LAK on r2SCAN geometries predicts that the O atom (of those within 4 Å) whose 1s level changes most at an O vacancy holding two H (charge 0) in amorphous 3:2:1 indium-gallium-zinc oxide (remark: such values missed their lab check; a learned potential made the glass; some sites include a lasting rearrangement of the glass) has an absolute value of C_Q(¹⁷O), averaged over 8 sites of 2.84 MHz, a smallest absolute ¹⁷O quadrupole coupling constant C_Q among 8 sites of 1.01 MHz, a highest absolute value of C_Q(¹⁷O) across 8 sites of 4.39 MHz and a SD (1σ) of abs(C_Q) for ¹⁷O over 8 sites of 1.35 MHz.
optB88-vdW//rev-vdW-DF2 gives Cl atom transfer from adsorbed AlCl3 to the Al-terminated Ni2Al3(10-11) surface, leaving AlCl2* (remark: the same calculation in rev-vdW-DF2 missed its lab check) a transition-state energy relative to the adsorbed reactant of 0.49 eV and an apparent activation energy relative to the gas-phase reactant of -2.15 eV.
transition-state theory on RPBE predicts that one adsorbed Mn atom on an Fe(100) substrate (remark: the same calculation in r2SCAN+rVV10 missed its lab check on barriers; functionals disagree on its spin; only a scale, as the barrier is under 3 kT) has a k_hop per path along the easiest direction (T = 250 °C) of 1e+11 s⁻¹ and a k_hop per path along the easiest direction (T = 400 °C) of 2e+11 s⁻¹.
r2SCAN gives antipolar HfO2 (Pbca, No. 61) with 3.12% C occupancy of the anion positions and 3.12% of the O positions unoccupied to compensate (unstrained Hf32C2O60 supercell) (remark: not checked against measurements) a total energy relative to the ferroelectric orthorhombic phase (Pca21) of -42.7 meV per formula unit.
HSE06 on r2SCAN geometries gives an O atom (bonded to 4 Zn; 3.36 Å from the defect) at an O vacancy with one H 2.2 Å away (charge -1; as H on metal; the missing O was bonded to 4 Zn; the metals nearest to the vacant site are Zn at 1.6 Å, Zn at 1.6 Å, Zn at 1.9 Å, Zn at 2.3 Å and Zn at 3.4 Å) in amorphous oxide of In and Zn in the atomic ratio 1:5 (remark: such values missed their lab check; a learned potential made the glass; it may ionize in a larger cell; metals trap two of the electrons, and in HSE06 such forms are almost never as stable as charge +1) a ¹⁷O quadrupolar coupling constant C_Q of -1.68 MHz.
r2SCAN on HSE06 geometries predicts that the P-Ti pair (P_Si–Ti_Si) in β-Si3N4 (#176) (charge 0, spin 1/2, about C1 symmetry, nucleus: Ti with 4 N at 1.91 to 1.98 Å, part of the defect and with the most spin) has a Voronoi spin population of the atom of 0.787 electrons.
r2SCAN on r2SCAN+rVV10 geometries gives the reaction Si-Si + HCl → Si-Cl + H-Si of one molecule with one Si-Si bond in amorphous SiOₓ with x = 1.5 (modelled as Si44O66) (lowest found in a search over such bonds) (remark: the same calculation in r2SCAN+rVV10 missed its lab check on reaction energies; the glass is a bond-switching model) a reaction energy relative to the gas-phase molecule and the pristine glass (negative = exothermic) of -0.88 eV.
HSE06 ΔSCF predicts that a Hf atom (bonded to 6 O at 1.96 to 2.81 Å and 1 H at 1.99 Å; bonded to the added H; 1.2 Å into the orthorhombic Hf0.5Zr0.5O2 from the interface) at an O vacancy with added 2 H (charge +2; 0.7 Å into the amorphous SiO2 from the interface) in a stack of orthorhombic Hf0.5Zr0.5O2(100)/amorphous SiO2 stack (remark: atoms' shifts narrowly missed their lab check; one small model of the interface; the alloy is an ordered stand-in; includes a wider rearrangement of the stack; the frozen core made Hf's shifts 21% too large in test molecules) has a Hf 4f binding energy shift with respect to the same atom without the defect of 0.27 eV.
transition-state theory on r2SCAN+rVV10 predicts that the reaction O-SiHCl(OH)* + H2O → O-SiH(OH)2* + HCl (co-reactant's ligand exchange; following O-H* + SiHCl3 → O-SiHCl2* + HCl and then O-SiHCl2* + H2O → O-SiHCl(OH)* + HCl; the grafted Si is bonded to one O of the surface) on α-cristobalite SiO2(101) with a single-silanol surface concentration of 4.9 × 10¹⁴ cm⁻² (calculated in a cell of 1.63 square nanometers) (remark: this method missed its lab check on barriers; a higher saddle may lie on the way) has a log10 of the first-order rate constant in s⁻¹ for barrier crossing from the adsorbed state at 300 °C of 2.6 and a log10 of the first-order rate constant in s⁻¹ for barrier crossing from the adsorbed state at 400 °C of 4.0.
HSE06 predicts that an O vacancy near the interface of HfO2 on GaN(0001) (1.9 Å into the amorphous HfO2 from interface 2, the N face, (000-1), of GaN against HfO2, at a site bonded to 2 Hf) (remark: one site in one model; this method missed its lab check) has a one third of the trace of the 177Hf hyperfine tensor A, atom with the most spin, charge state +1 of 309.2 MHz.
r2SCAN on r2SCAN+rVV10 geometries predicts that an O atom (bonded to O, and to Si of the surface) of intact adsorbed O2 on bare Si0.5Ge0.5(100) slab with surface dimers buckled in a p(2 × 2) pattern (at a coverage of 0.82/nm²) (remark: one random arrangement of the alloy; at best metastable, as a reacted form is lower) has a Bader charge on O in the ground state of -0.83 e.
HSE06 predicts that a Ba substitutional on Sn in Zn2SnO4 (#91) (remark: the carriers may be the host's own; a charge may not be stable; the host's gap may be too narrow) has a transition level ε(3+/1+) measured from the VBM of 0.67 eV and a transition level ε(3+/1+) measured down from the CBM of 2.64 eV.
r2SCAN+rVV10 gives the band of the bend of SiH bonded to three Si (4 modes per cell) beside the reacting site before the step PH3(g) → PH2* + H* (at two bonded surface atoms (bare Si and bare Si)) on Si(110) slab with H atoms on the remaining surface sites (cell covering 1.3 square nanometres) a harmonic band position averaged over modes with intensities as weights of 626 1/cm and a harmonic wavenumber ν̃ of the deuterated analogue (D instead of H) of 468 1/cm.
PBEsol on HSE06 geometries gives interstitial H (charge +1; 1.4 Å into the amorphous SiO2 from the interface; nearest its centre are H at 0.0 Å, O at 1.0 Å and O at 1.8 Å) in a stack of SiO2 on (111) silicon (remark: atoms' shifts narrowly missed their lab check; one small model of the interface) a defect-induced initial-state ΔEB(O 1s) for one atom at a distance of 1.0 Å from the defect center of 2.84 eV, a defect-induced initial-state ΔEB(O 1s) for one atom at a distance of 1.8 Å from the defect center of 1.26 eV, a defect-induced initial-state ΔEB(Si 2p) for one atom at a distance of 2.3 Å from the defect center of 1.31 eV, a defect-induced initial-state ΔEB(Si 2p) for one atom at a distance of 2.5 Å from the defect center of 0.98 eV, a defect-induced initial-state ΔEB(O 1s) for one atom at a distance of 2.5 Å from the defect center of 1.09 eV and a defect-induced initial-state ΔEB(Si 2p) for one atom at a distance of 2.8 Å from the defect center of 0.91 eV.
r2SCAN gives an In atom (bonded to 6 O at 2.05 to 2.38 Å) in amorphous oxide of In and Ga in the atomic ratio 1:2 (sample 4, generated by quenching, no defect introduced) (remark: such values missed their lab check, which had only other elements; a learned potential made the glass) a ¹¹⁵In quadrupolar coupling constant C_Q of -205 MHz and an asymmetry ηQ of the quadrupole coupling tensor of 0.56.
HSE06 on r2SCAN geometries predicts that an H atom (of a hydroxyl; nearest O at 0.982 and 1.88 Å; its O has Ga at 1.90 Å (which has 4 O), Ga at 2.04 Å (5 O)) at interstitial H (charge +1; as a hydroxyl; nearest metals Ga at 2.3 Å, Ga at 2.4 Å, Ga at 2.6 Å, Zn at 2.6 Å and Ga at 3.1 Å) in amorphous oxide of Ga and Zn in the atomic ratio 5:1 (remark: such values missed their lab check, which had only other elements; a learned potential made the glass) has a quadrupolar coupling C_Q(²H) of 0.242 MHz and an asymmetry ηQ of the quadrupole coupling tensor of 0.10.
PBEsol on r2SCAN geometries gives vacancy-assisted Hf migration in Ti (#194) (substituting for Ti, as a complex with a vacant Ti site) (remark: the same calculation in r2SCAN missed its lab check on differences between solutes; a structure wasn't relaxed in its final electronic state) a diffusion activation energy at the equilibrium vacancy concentration of 2.64 eV and a Q at fixed vacancy concentration of 0.43 eV.
r2SCAN+rVV10 gives a shorted capacitor of polar (Pca21) Hf0.5Zr0.5O2 (001) between O-ended IrO2(100) electrodes (8 cation planes thick, ordered alloy, rutile IrO2 strained to fit the film, abrupt single-domain model, polarization counted from cubic fluorite, with 1 O removed for each outermost cation at its top interface, polarized away from the top interface, at the interface that the polarization points toward) (remark: not checked against measurements; an electrode reconstructed; the film reconstructed here) a number of contacts from film Zr to electrode O, normalized by interface area of 6.3 per nm², a min. contact length (film Zr to electrode O) of 2.02 Å, an interatomic distance averaged over Zr(film)···O(electrode) contacts of 2.18 Å, a number of contacts from film Hf to electrode Ir, normalized by interface area of 6.3 per nm², a min. contact length (film Hf to electrode Ir) of 2.67 Å and an interatomic distance averaged over Hf(film)···Ir(electrode) contacts of 3.23 Å.
r2SCAN+rVV10 predicts that surface-hydroxylated (111)-oriented MgO with 13.1 OH/nm² in bridging positions, modified by adsorption of 8.7 HCl/nm² (simulation cell with a 0.92 nm² cross-section parallel to the surface) (remark: a rebuilt layer, which a real surface needn't reach; from a provisional projection) has an average ICOHP of uncleaved magnesium–oxygen back bonds before the surface is modified (raised surface Mg with 3 added Cl attached) of -1.52 eV and an ICOHP on the modified surface averaged over the intact backbonds to O neighbors of a raised surface Mg bearing 3 added Cl of -1.29 eV.
rev-vdW-DF2 gives solid Zn(C8H14NO)2 (C8H14NO has SMILES CC([O-])=CC(C)=NC(C)C) (molecular crystal, space group Iba2, 4 formula units per primitive cell) a calculated density of 1.364 g/cc, a shortest lattice parameter of 10.617 Å, an intermediate unit cell dimension of 15.532 Å, a largest lattice constant of 20.416 Å and a lowest optic mode frequency at the Brillouin-zone centre of 29 1/cm.
PBE0-D3(BJ)//ωB97X-D3(BJ) predicts that the reactant complex of the gas-phase ligand exchange Ru(CH2CHCH2)2(cod) + AlCl3 → Ru(CH2CHCH2)(cod)Cl + Al(CH2CHCH2)Cl2 (singlet; cod: 1,5-cyclooctadiene) (remark: not checked against measurements) has an enthalpy minus the summed enthalpies of the isolated reactants, all at 298 K of -73.0 kJ/mol.
LAK on r2SCAN geometries gives an O atom (bonded to 4 In; 2.50 Å from the defect) at interstitial H (charge +1; as a hydroxyl; nearest metals In at 2.4 Å, In at 2.7 Å, In at 2.7 Å, In at 2.8 Å and In at 2.8 Å) in amorphous In2O3 (remark: such values missed their lab check; a learned potential made the glass) a ¹⁷O quadrupolar coupling constant C_Q of -2.92 MHz.
r2SCAN gives a Mg interstitial defect in TiSi2 (#63) (remark: not checked against measurements; it pushes an atom of Si off its site) an E_sol(Mg) vs. bulk Mg of 4.82 eV.
r2SCAN+rVV10 gives polar orthorhombic (Pca21) ZrO2 with uncompensated vacancies on 1.56% of the O sites ((001) film at +2% biaxial strain, Zr32O63 cell, lowest unconstrained path found for polarization reversal in 32 formula units) (remark: not checked against measurements; the path passes a structure below both polar states; a path that begins at a vacancy wasn't tried) a ΔEsw (switching barrier) of 20.9 meV per formula unit.
r2SCAN gives an In atom (bonded to 6 O; 2.64 Å from the defect) at an O vacancy (charge 0; the missing O was bonded to 2 In and 1 Ga; nearest metals In at 1.6 Å, Ga at 1.7 Å, In at 2.6 Å, In at 3.3 Å and In at 3.6 Å) in amorphous oxide of In and Ga in the atomic ratio 2:1 (remark: not checked against measurements; a learned potential made the glass; with the core hole its sign may differ) an initial-state In 1s core-level binding energy shift relative to the In average in the defect-free film of 0.42 eV and an In 1s binding energy shift without final-state effects, relative to the same atom in the absence of the defect of 0.47 eV.
r2SCAN molecular dynamics predicts that one impact of a neutral 75 eV Ar atom on clean (0001) surface of ruthenium (projectile launched perpendicular to the surface, aimed to miss top-layer ruthenium by 0.77 Å and ruthenium 2.0 Å deep by 1.30 Å, 0 K substrate, depths taken from the highest host atom, negative above it) (remark: one trajectory, not a mean) has a potential energy gained by the system at time 0.7 fs of -0.03 eV, a potential energy gained by the system at time 4.1 fs of -0.02 eV, a potential energy gained by the system at time 7.5 fs of 0.16 eV, a potential energy gained by the system at time 10.9 fs of 1.34 eV, a potential energy gained by the system at time 14.5 fs of 11.10 eV and a potential energy gained by the system at time 17.7 fs of 37.42 eV.
r2SCAN ΔSCF on HSE06 geometries predicts that a Ge atom (bonded to 3 Si at 2.36 to 2.37 Å and 1 Ge at 2.43 Å; 4.5 Å from the defect's centre; 7.7 Å into the Si0.75Ge0.25 from the other interface) at interstitial H (charge -1; 8.9 Å into the Si0.75Ge0.25 from the interface) in a stack of SiO2/Si0.75Ge0.25(001) strained to Si (remark: atoms' shifts narrowly missed their lab check; one small model of the interface; the alloy is an ordered stand-in) has a shift in the germanium 2p core-electron binding energy from its mean inside the pristine Si0.75Ge0.25 of -0.30 eV.
r2SCAN on HSE06 geometries predicts that Sc on Hf's site next to interstitial H in HfZrO4 (Pc) (polar orthorhombic phase, Hf and Zr in alternate (001) planes, charge -1, spin 1/2, about C1 symmetry, nucleus: Zr with 7 O at 2.06 to 2.30 Å, with the most spin) (remark: hardly checked against measurements for such a metal; this charge is never the stable one; much of the isotropic part may be the PAW potential's error; the isotropic part is numerically unsure by about 3 MHz; the orbital term is left out, and may be large; the isotropic part lacks core polarization; in a test radical the isotropic part was over 25% off the all-electron value) has an a_iso(⁹¹Zr) of 31.9 MHz.
harmonic transition-state theory on r2SCAN+rVV10//rev-vdW-DF2 predicts that the surface reaction SiH4_ad → SiH3_ad + H_ad on Si-terminated TaSi2(10-12) in the presence of 7.9 coadsorbed Br per nm² (1.53 nm² of surface per periodic cell) (remark: the same calculation in rev-vdW-DF2 missed its lab check on clean surfaces' barriers; the layer has a lower arrangement that the search missed; the surface itself rearranges; the layer rearranges into a higher form than its reference, and a lower one may exist; may include a further rebuilding of the surface; getting through the layer probably has a higher barrier) has a log10 of the reactive uptake coefficient at 300 °C, excluding site blocking by the layer of -12.1.
r2SCAN+rVV10 on rescaled rev-vdW-DF2 geometries predicts that one Sc_N substitutional defect at 2.1 Å depth under the TiN(100) surface (Sc moves off-site on relaxation) (remark: the same calculation in rev-vdW-DF2 missed its lab check on pure metals; run without spin, though it may be magnetic; metastable, as a structure with a displaced host atom lies over 1 eV lower) has a substitution energy E_sub, Sc on N site, μ_Sc = μ(bulk Sc), μ_N = μ(NH3, gas) − 3/2 μ(H2) of 10.89 eV and an impurity segregation energy, E(this site) − E(same site type 4.3 Å deep) of 0.29 eV.
r2SCAN+rVV10 gives monoclinic (P21/c) Hf0.5Zr0.5O2 with Ba on 3.12% of the cation sites and Ta on 6.25% of the cation sites (stress-free, one quasi-random Zr15Hf14Ta2BaO64 cell) (remark: not checked against measurements) a computed bandgap (counting any defect levels) of 3.8 eV.
RPBE predicts that Ru-segregated Mo(110)/wz-AlN(000-1) coincidence interface, N-terminated (0.84 nm² of interface per solute atom, surface cell ratio 6:5, relative rotation 19.5°, residual AlN strain 1.4% / -0.6%) (remark: the same calculation in r2SCAN missed its lab check; an idealized interface, with no sites tried inside the AlN; includes a transfer of charge that parted faces wouldn't have) has a Rice-Wang strengthening energy per solute atom (positive = strengthening, negative = embrittling), solute remaining on the AlN surface of 0.12 eV.